## wurtzite AlN in P63mc, hexagonal, aluminum-site chromium
HSE06 results
ε(2+/1+) − E_v: 0.15 eV
E_c − ε(2+/1+): 5.44 eV
ε(1+/0) − E_v: 2.50 eV
E_c − ε(1+/0): 3.10 eV
ε(0/1-) − E_v: 3.59 eV
E_c − ε(0/1-): 2.01 eV

## W2Ag2O7 in P-1, triclinic, tungsten-site chromium, crystallographic site 2i, (x, y, z) = (0.23, 0.25, 0.72)
r2SCAN with HSE06 band edges results
ε(0/1-) − E_v: 1.44 eV
E_c − ε(0/1-): 1.41 eV
ε(1-/2-) − E_v: 2.47 eV
E_c − ε(1-/2-): 0.38 eV

## BN in F-43m, Mg on B's site next to a vacancy of B
HSE06 results
remark: Mg_B–v_B can rearrange into a lower defect
ε(1-/2-) − E_v: 2.56 eV
E_c − ε(1-/2-): 3.23 eV
ε(2-/3-) − E_v: 2.86 eV
E_c − ε(2-/3-): 2.93 eV

## MgGeN2 in Cm, Li on Mg's site, site 2a at 0.25 0 0.75
HSE06 results
remark: further charges may be stable
ε(0/1-) − E_v: 0.66 eV
E_c − ε(0/1-): 2.10 eV

## Ba3GeO5 in I4/mcm, tetragonal, oxygen monovacancy, Wyckoff position 4c at (0, 0, 0)
HSE06 results
remark: further charges may be stable; The perfect crystal gains by a distortion that a defect or a carrier set off in another calculation, so it is probably unstable at 0 K, and these numbers are for the undistorted form
ε(2+/1+) − E_v: 2.79 eV
E_c − ε(2+/1+): 1.76 eV
ε(1+/0) − E_v: 3.93 eV
E_c − ε(1+/0): 0.62 eV

## KPa(AsO4)2 in P-3m1, O vacancy
HSE06 results
remark: further charges may be stable; The perfect crystal gains by a distortion that a defect or a carrier set off in another calculation, so it is probably unstable at 0 K, and these numbers are for the undistorted form
ε(2+/0) − E_v: 1.07 eV
E_c − ε(2+/0): 3.41 eV

## Al2SrS4 in Fddd, orthorhombic, interstitial aluminum
HSE06 results
remark: further charges may be stable
ε(3+/1+) − E_v: 1.62 eV
E_c − ε(3+/1+): 3.20 eV
ε(1+/1-) − E_v: 3.27 eV
E_c − ε(1+/1-): 1.54 eV

## MgNa2Si5O12 in P2/c, monoclinic, silicon monovacancy, Wyckoff position 2f (0.5, 0.85, 0.25)
HSE06 results
ε(2-/3-) − E_v: 3.07 eV
E_c − ε(2-/3-): 3.93 eV
ε(3-/4-) − E_v: 3.80 eV
E_c − ε(3-/4-): 3.20 eV

## InGeS3 in P-31m, trigonal, indium monovacancy
HSE06 results
remark: further charges may be stable
ε(1+/0) − E_v: 0.61 eV
E_c − ε(1+/0): 1.31 eV
ε(0/1-) − E_v: 0.98 eV
E_c − ε(0/1-): 0.93 eV
ε(1-/2-) − E_v: 1.23 eV
E_c − ε(1-/2-): 0.68 eV

## CuHg2BS4 in I-4, S vacancy
DD-RSH-CAM results
remark: further charges may be stable
ε(2+/0) − E_v: 0.63 eV
E_c − ε(2+/0): 0.87 eV

## ScOCl in Pmmn, orthorhombic, scandium-site zirconium
r2SCAN+rVV10 with HSE06 band edges results
ε(1+/0) − E_v: 4.81 eV
E_c − ε(1+/0): 1.19 eV
ε(0/1-) − E_v: 5.37 eV
E_c − ε(0/1-): 0.63 eV
ε(1-/2-) − E_v: 5.79 eV
E_c − ε(1-/2-): 0.21 eV

## 3R-InSe, hydrogen interstitial
r2SCAN+rVV10 with HSE06 band edges results
ε(1+/1-) − E_v: 0.67 eV
E_c − ε(1+/1-): 0.48 eV

## thortveitite (Sc2Si2O7) in C2/m, monoclinic, silicon monovacancy
HSE06 results
remark: further charges may be stable
ε(2-/4-) − E_v: 3.27 eV
E_c − ε(2-/4-): 3.11 eV

## celestine (SrSO4) in Pnma, orthorhombic, strontium-site lithium
DD-RSH-CAM results
remark: further charges may be stable
ε(0/1-) − E_v: 2.26 eV
E_c − ε(0/1-): 8.42 eV

## SnBiSbO6 in P-31c, trigonal, tin-site manganese
HSE06 results
ε(0/1-) − E_v: 1.51 eV
E_c − ε(0/1-): 1.93 eV
ε(1-/2-) − E_v: 2.31 eV
E_c − ε(1-/2-): 1.14 eV

## Ba6Te3SeS2 in C2/m, monoclinic, selenium monovacancy
r2SCAN+rVV10 with HSE06 band edges results
remark: further charges may be stable
ε(2+/1+) − E_v: 1.05 eV
E_c − ε(2+/1+): 1.30 eV
ε(1+/0) − E_v: 2.25 eV
E_c − ε(1+/0): 0.10 eV

## In3AgP2Se2 in P-4m2, tetragonal, phosphorus antisite on the selenium site
HSE06 results
ε(0/1-) − E_v: 0.75 eV
E_c − ε(0/1-): 0.19 eV

## Nb3SBr7 in P3m1, trigonal, bromine-site selenium, Wyckoff position 3d (0.83, 0.17, 0.73)
r2SCAN+rVV10 with HSE06 band edges results
ε(1+/0) − E_v: 0.11 eV
E_c − ε(1+/0): 1.49 eV
ε(0/1-) − E_v: 0.97 eV
E_c − ε(0/1-): 0.64 eV

## GaAg2BS4 in I-4, tetragonal, gallium-site magnesium
r2SCAN with HSE06 band edges results
ε(0/1-) − E_v: 0.14 eV
E_c − ε(0/1-): 2.68 eV

## wurtzite-derived Mg2PN3, hydrogen interstitial
HSE06 results
ε(1+/1-) − E_v: 2.88 eV
E_c − ε(1+/1-): 2.18 eV

## beta-TiAl2O5, hydrogen interstitial
DD-RSH-CAM results
ε(1+/0) − E_v: 4.30 eV
E_c − ε(1+/0): 2.30 eV
ε(0/1-) − E_v: 6.16 eV
E_c − ε(0/1-): 0.43 eV

## cubic InP in F-43m, cubic, phosphorus-site carbon
r2SCAN+rVV10 with HSE06 band edges results
ε(0/1-) − E_v: 0.04 eV
E_c − ε(0/1-): 1.37 eV
experiment: InP (F-43m): defect level above the valence band = 41.3 meV (for C, acceptor), defect level above the valence band = 0.041 eV (for C, acceptor)

## CaF2 in Fm-3m, cubic, defect pair of calcium-site lanthanum and calcium-site yttrium
HSE06 results
ε(2+/1+) − E_v: 7.94 eV
E_c − ε(2+/1+): 1.51 eV

## ScIn(BO3)2 in R-3, interstitial O
HSE06 results
ε(1+/0) − E_v: 0.69 eV
E_c − ε(1+/0): 5.29 eV
ε(0/2-) − E_v: 2.81 eV
E_c − ε(0/2-): 3.17 eV